| formula | case | method | remark | result |
|---|---|---|---|---|
| corundum (Al<sub>2</sub>O<sub>3</sub>) | oxygen vacancy defect paired with magnesium replacing aluminum (VO–MgAl), overall spin moment 0 μB when the defect charge is +1, 1 μB when it is 0 | DFT-r2SCAN | such values missed their lab check | E(q = +1, R<sub>eq</sub> of q = 0) − E(q = +1, R<sub>eq</sub> of q = +1) 1.54 eV; S<sub>HR</sub> in charge state +1, from the geometry of charge state 0 25; effective phonon energy at charge +1, +1/0 configuration coordinate 55 meV; E(q = 0, R<sub>eq</sub> of q = +1) − E(q = 0, R<sub>eq</sub> of q = 0) 1.55 eV; S<sub>HR</sub> in charge state 0, from the geometry of charge state +1 24; effective phonon energy at charge 0, +1/0 configuration coordinate 56 meV |
| atomic Cl adsorbed on Ni/Si-terminated NiSi(111) precovered with 0.6 iPr-dad per nm² | 1.54 nm² cell, iPr-dad: 1,4-diisopropyl-1,4-diazabutadiene | RPBE//rev-vdW-DF2 | the same calculation in rev-vdW-DF2 missed its lab check on clean surfaces | ΔE<sub>ads</sub> (negative for stable adsorption) -3.49 eV |
| Sn–O bond cleavage in Sn(OH)<sub>2</sub>F-OSn(OH)<sub>3</sub> (a cluster model of SnO<sub>2</sub>) by H<sub>2</sub>O<sub>2</sub> in aqueous solution with the reagent's O–O bond left intact | 3 added explicit waters, c(etchant) = 1 mol/L, via initial addition of the new group to the metal | ωB97M-V/C-PCM//B3LYP-D4 | this method missed its lab check; the change with temperature is unreliable; the metal has fewer neighbors than in many solids, so may react far more easily than its film; the metal may hold too few waters; ωB97M-V's barriers on metals are below measured ones; forms with a further bridge, which can be much lower, were left out | log10 of the Eyring rate constant per bond (s⁻¹) at 80 °C and 1 M etchant 4.1 |
| diamond (111) face with all top-layer carbon atoms singly terminated by hydrogen | band of the C-H stretch of CH bonded to three C (16 modes per cell), 0.9 nm² supercell | DFT-PBEsol | - | mean length of the bonds involved in the stretch 1.116 Å |
| surface reaction Mo(HBr)(NH<sub>2</sub>)Br(ads) → Mo(NH<sub>2</sub>)Br(ads) + HBr(ads) on Mo/N-terminated β-Mo<sub>2</sub>N(001) | - | harmonic transition-state theory on r2SCAN+rVV10//rev-vdW-DF2 | the same calculation in rev-vdW-DF2 missed its lab check on barriers; the program warned about an electronic state | log10 of the reverse rate coefficient in s⁻¹ per surface site at 300 °C, for unit coverages of the reacting species 11.0 |
| Ir(100) with adsorbed CH<sub>2</sub>CHCHCH<sub>2</sub> | - | RPBE//rev-vdW-DF2 | the same calculation in rev-vdW-DF2 missed its lab check on binding energies | G<sub>ads</sub> (harmonic), 10 Pa, 200 °C -0.33 eV; G<sub>ads</sub> (harmonic), 10 Pa, 300 °C -0.04 eV; G<sub>ads</sub> (harmonic), 10 Pa, 400 °C 0.24 eV |
| Nb_4 cluster on the clean ZrN(100) surface | minimum-energy surface-parallel geometry | r2SCAN+rVV10 | - | minimum Nb-Nb interatomic distance in the cluster 2.58 Å; nearest-neighbor distance to a surface N atom 2.09 Å; net Bader charge of the cluster 0.06 e; net spin magnetisation of the cluster by Hirshfeld partitioning 2.4 μ_B; adhesion energy relative to the free cluster frozen in its supported geometry (positive = bound) 11.84 eV |
| single Re atom on freestanding monolayer 1H-MoS<sub>2</sub> with a top-and-bottom S pair both substituted by O | - | rev-vdW-DF2 on r2SCAN+rVV10 geometries | the same calculation in r2SCAN+rVV10 missed its lab check | adsorption energy at the most stable site, relative to the isolated atom (positive = bound) 3.64 eV; energy at the penetration transition state, referenced to the free atom -0.50 eV; energy at the most stable site relative to an adatom on the pristine sheet -1.77 eV; energy difference between the penetration transition state and an adatom on the pristine sheet, positive if the transition state is higher 1.36 eV |